Computed values

Formula & Space group & Theory & Energy of formation [eV per atom] \\
\hline
SrMn(PO4)2 & P-3 & r²SCAN+U & -2.60 \\
Rb$_2$Au$_2$Se$_3$ & C2/c & r²SCAN+rVV10 & -0.71 \\
Ta$_2$CTe$_2$ & R-3m & r²SCAN+rVV10 & -0.55 \\
Bi$_3$OsO$_7$ & P2$_1$ & DFT (r2SCAN) & -1.25 \\
Ca$_3$WO$_5$Cl$_2$ & Pnma & DFT (r2SCAN) & -2.95 \\
KAgZrS3 & P21/m & DFT (r2SCAN) & -1.38 \\
CsSrSmBr$_6$ & P-31c & r²SCAN+rVV10 & -2.20 \\
C$_5$H$_7$ClNO$_4$PZn & P2$_1$/c & r²SCAN+rVV10 & -0.81 \\
Ag$_8$Ga$_6$Sn & R-3 & DFT (r2SCAN) & 0.09 \\
CsRbSiO$_3$ & C2/m & DFT (r2SCAN) & -2.48 \\
C$_{13}$H$_{14}$Cl$_2$CoN$_2$ & Imm2 & r²SCAN+rVV10 & -0.18 \\
BaHf2CuP4 & Cmcm & DFT (r2SCAN) & -1.06 \\
ZrPdPtIn & F-43m & DFT (r2SCAN) & -0.86 \\
BaZrSe2S & P4/mmm & r²SCAN+rVV10 & -1.95 \\
Y2Pd5Pt & Pbam & DFT (r2SCAN) & -0.92 \\
monoclinic RbKCuBr4 & No. 11 & r²SCAN+U+rVV10 & -1.31 \\
BaB$_4$O$_6$F$_2$ & Cc & DFT (r2SCAN) & -2.94 \\
Hf2Ti5In5 & C2/m & DFT (r2SCAN) & -0.20 \\
NaMnBO$_3$ & C2/c & r²SCAN+U & -2.31 \\
LaNbRu & P4/nmm & DFT (r2SCAN) & -0.21 \\
CsPa$_2$O$_6$ & Fd-3m & DFT (r2SCAN) & -3.21 \\
Sr$_2$EuOsO$_6$ & P2$_1$/c & DFT (r2SCAN) & -2.56 \\
SrAg$_2$Zn$_{10}$ & Fmmm & DFT (r2SCAN) & -0.10 \\
Y3MgC3 & Pmma & r²SCAN+rVV10 & -0.42 \\